At the r²SCAN+rVV10 level, CsBa$_{2}$YCl$_{8}$ (space group P2/m) shows an energy above hull of 90 meV/atom, a cohesive energy of 4.43 eV/atom and a density of 3.37 g/cm³. According to DFT-r2SCAN, Sc$_{2}$PdB$_{6}$ (space group Pbam) has a calculated band gap of 0.00 eV. At the DFT-r2SCAN level, Ga$_{4}$Bi (space group Imma) shows a plasma frequency of 7.16 eV, a rms Fermi velocity of 10.7 ×10⁵ m/s, a resistivity times mean free path of 11.1 ×10⁻¹⁶ Ω m², a lowest plasma frequency of 5.56 eV, a highest plasma frequency of 8.42 eV and a resistivity times mean free path along best axis of 8.43 ×10⁻¹⁶ Ω m². According to DFT-r2SCAN, Hf4NS5 (space group C2/m) has a calculated band gap with spin-orbit coupling of 0.00 eV. At the DFT-r2SCAN level, La$_{3}$Mg$_{4}$Pt$_{4}$ (space group Immm) shows an electrons per atom (filled shells, La 5d) of 2.3, a band centre from the Fermi level (filled shells, La 5d) of -2.61 eV, an electrons per atom (filled shells, La 4f) of 0.2, a band centre from the Fermi level (filled shells, La 4f) of -2.18 eV, an electrons per atom (filled shells, Pt 5d) of 9.2 and a band centre from the Fermi level (filled shells, Pt 5d) of -3.34 eV. According to DFT-r2SCAN, ZrNiC (space group P$\bar{6}$2m) has a volume of 11.4 Å³/atom. At the DFT-r2SCAN level, Ti$_{3}$AlN (space group C2/m) shows a mean Bader basin volume (Ti) of 12.3 Å³, a mean Bader basin volume (Al) of 21.3 Å³ and a mean Bader basin volume (N) of 11.5 Å³. According to DFT-r2SCAN, V$_{12}$ZnSn$_{3}$ (space group Pmmm) has an elastic constant (C11) of 241 GPa, an elastic constant (C12) of 62.0 GPa, an elastic constant (C13) of 59.7 GPa, an elastic constant (C22) of 237 GPa, an elastic constant (C23) of 60.5 GPa and an elastic constant (C33) of 232 GPa. According to r²SCAN+rVV10, MgSnTe$_{2}$ (space group R$\bar{3}$m) has an energy of formation of -0.60 eV/atom. According to DFT-r2SCAN, RbNpVO$_{6}$ (space group C2) has a sizes of spin moments (with spin-orbit coupling, Np) of 0.75 μB and a net spin moment (with spin-orbit coupling) of 0.93 μB per formula unit. According to DFT-r2SCAN, LaRhAg (space group Cmcm) has an interband ε2 (0.5 eV) of 45, an interband ε2 (0.75 eV) of 40, an interband ε2 (1 eV) of 35, an interband ε2 (1.25 eV) of 31, an interband ε2 (1.5 eV) of 24 and an interband ε2 (2 eV) of 18. According to r²SCAN+rVV10, TaWSe4 (space group P-6m2) has a states at the Fermi level of 0.25 per eV per atom. According to r²SCAN + SOC, CrSbTe (space group P2$_{1}$3) has an orbital moments (spins along a, Cr) of -0.008 μB, an orbital moments (spins along a, Sb) of -0.003 μB and an orbital moments (spins along a, Te) of 0.003 μB. According to DFT-r2SCAN, Ta$_{4}$W$_{3}$Fe (space group Pmmm) has an elastic constant (C11) of 391 GPa, an elastic constant (C12) of 162 GPa, an elastic constant (C13) of 166 GPa, an elastic constant (C22) of 378 GPa, an elastic constant (C23) of 187 GPa and an elastic constant (C33) of 374 GPa. At the DFT-r2SCAN level, Pd2PtAg2Au2 (space group C2/m) shows an elastic constant (C11) of 225 GPa, an elastic constant (C12) of 135 GPa, an elastic constant (C13) of 118 GPa, an elastic constant (C22) of 197 GPa, an elastic constant (C23) of 139 GPa and an elastic constant (C33) of 227 GPa. At the r²SCAN+U level, Ni$_{3}$(O$_{2}$)$_{4}$ (space group R$\bar{3}$) shows a states at the Fermi level per eV per atom of its element (Ni 3d) of 0.19 and a states at the Fermi level per eV per atom of its element (O 2p) of 0.36.